Simulation summary

reaction Ir(MeCp)(chd)* → Ir(MeCp)* + chd* on Ir(211) precovered with 1.6 (MeCp) per nm², 1.82 nm² cell, chd: 1,3-cyclohexadiene
functional: RPBE//rev-vdW-DF2
TS energy vs. gas-phase reactant: 2.14 eV